{"compound": "Si substituting for Ni at the coincidence interface of Si-terminated NiSi2(111) with Si-terminated 3C-SiC(111)", "system": "one antisite atom per 1.13 nm², matched at 9:13 surface cells, rotated by 13.9°, SiC strained by 2.9% and 2.9%", "method": "r²SCAN", "remark": "this method missed its lab check; an idealized interface, with no sites tried inside the SiC; the conductor would break within itself first", "work-of-separation change per antisite atom, Rice–Wang, NiSi₂ fracture surface (embrittling if negative) [eV]": -0.68, "change in work of separation normalised per unit area, antisite on the NiSi₂ fracture surface [J m-2]": -0.10}